Computed values

[GGA-PBEsol] BaSrNH in Cm, +1% biaxial strain in the (010) plane: calculated E_g (direct) = 1.866 eV
[HSE] Ca2BiNbO6 in C2/m, -1% uniaxial strain along [010]: calculated E_g (direct) = 3.148 eV, directional harmonic mean hole mass ⟨1/m_h*⟩⁻¹ = 0.519 m_e, strain-induced change in total energy = 0.808 meV atom⁻¹, longitudinal stress in uniaxial tension (+) or compression (−) = -1.652 GPa
[r²SCAN] SiGe7 in P-4m2: calculated E_g (direct) = 0.728 eV
[PBEsol+D3(BJ)] rhombohedral lanthanum aluminium oxide, +2% biaxial strain in the (10-10) plane, other dimensions held: calculated E_g (direct) = 3.877 eV [experiment: unstrained LaAlO3 (perovskite, R-3c): band gap = 5.6 eV]
[LDA] Na2CaHfTe4 in P2/m, +2% biaxial strain in the (010) plane, other dimensions held: calculated E_g (direct) = 0.188 eV
[HSE] Cs3Na6SbAs2O12 in I222, +3% shear strain between [010] and [001]: calculated E_g (direct) = 4.631 eV
[Hartree-Fock] P4SeO7 in P-1, at 6 GPa: calculated E_g (direct) = 10.88 eV
[HSE] SrAl2SnO6 in R32: calculated E_g (direct) = 2.155 eV
[OFR2] C26H8I2F14N2O4 in P-1: calculated E_g (direct) = 1.751 eV
[HSE] RbBrCl2 in R-3m, +2% biaxial strain in the (0001) plane, other dimensions held: calculated E_g (direct) = 4.068 eV, strain-induced change in total energy = 1.334 meV atom⁻¹, direction-averaged in-plane stress σ_ip (positive for tension) = 0.411 GPa
[r2SCAN0] Mg2Ge5ZnO8 in P4mm: calculated E_g (direct) = 2.888 eV
[HSE] Ga3BP4 in Amm2: calculated E_g (direct) = 1.625 eV
[B1WC] CaSc2Te4 in I422: calculated E_g (direct) = 1.570 eV
[GW (G0W0@r2SCAN)] V2MoO8 in Cmm2, +1% biaxial strain in the (010) plane: calculated E_g (direct) = 2.534 eV
[M06-HF] Ag2HfWO6 in R3: calculated E_g (direct) = 10.75 eV
[HSE] InAt in Fm-3m: calculated E_g (direct) = 1.292 eV
[PBEsol0] BeP2 in P21/c, at 10 GPa: calculated E_g (direct) = 2.322 eV
[HSE] Pb7STe6 in C2/m, +1% biaxial strain in the (001) plane, other dimensions held: calculated E_g (direct) = 1.112 eV
[HSE06@PBE] MgLaLuO4 in Aem2, at 4 GPa: calculated E_g (direct) = 5.930 eV
[M06-SX] YBiO2Se in Cmcm: calculated E_g (direct) = 3.107 eV
[PBE0] indium mononitride, +2.25% biaxial strain in the (0001) plane, other dimensions held (remark: doubtful: the step to a band edge, which was taken from another method's bands, may not hold here): calculated E_g (direct) = 1.012 eV [experiment: unstrained InN (P63mc): band gap = 0.68 eV (300 K, direct)]
[GGA-PBEsol] Mg2BeCd3Te6 in P3m1, -1.5% biaxial strain in the (0001) plane, other dimensions held: calculated E_g (direct) = 1.142 eV
[HSE06+D3(BJ)] In2Al2STe3 in P3m1, on the lattice of In2Ga2STe3: calculated E_g (direct) = 1.139 eV
[evGW0@r2SCAN] alpha-CF4 in C2/c, +0.5% biaxial strain in the (001) plane: calculated E_g (direct) = 15.24 eV
[GW (G0W0@PBE)] tetragonal BaTiO3 in P4mm: calculated E_g (direct) = 3.821 eV [experiment: smallest direct gap = 3.05 eV (298 K, optical absorption)]
[HSE] HfSn3S4Se4 in Pm: calculated E_g (direct) = 1.179 eV
[LDA] C8H24Ga2N2 in P2_1/c: calculated E_g (direct) = 4.888 eV
[GGA-PBEsol] In2AlN3 in P3m1: calculated E_g (direct) = 0.342 eV
[HSE] In2ScBN4 in R3m, on the lattice of In2AlBN4: calculated E_g (direct) = 2.225 eV
[r2SCAN0] alpha-caesium perrhenate, at 6 GPa: calculated E_g (direct) = 6.727 eV
[GW (G0W0@r2SCAN)] CdHg3Mg4S2Se6 in Cm, -1% uniaxial strain along [010]: calculated E_g (direct) = 1.126 eV
[LDA] 2H-barium nickel trioxide: calculated E_g (direct) = 1.107 eV